Simulation summary

intermetallic IrCo<sub>2</sub>Ni [P4/mmm, #123], at 4 GPa by DFT-PBEsol -> electronic density of states near the Fermi level (within about 0.2 eV) 1.472 states/eV per atom, mean Fermi velocity ⟨v<sub>F</sub>⟩ 2.624 10⁵ m/s, spin polarization near E<sub>F</sub> -35.70 %, largest local spin magnetic moment μ<sub>spin</sub> 1.627 Bohr magnetons
Zr2Ir [I4/mcm], +1% biaxial strain in the (001) plane, other dimensions held by DFT-PBEsol -> electronic density of states near the Fermi level (within about 0.2 eV) 1.198 states/eV per atom, strain-induced change in total energy 4.372 meV/atom, average in-plane normal stress (+ tensile, − compressive) 3.572 GPa
intermetallic Ni<sub>4</sub>AgCuIn<sub>2</sub> [Pm, #6] by DFT-PBEsol -> electronic density of states near the Fermi level (within about 0.2 eV) 0.522 states/eV per atom
tungsten nitride (WN) [P6<sub>3</sub>mc, #186], on the lattice of NbN by r²SCAN+rVV10 -> electronic density of states near the Fermi level (within about 0.2 eV) 0.802 states/eV per atom, mean Fermi velocity ⟨v<sub>F</sub>⟩ 3.065 10⁵ m/s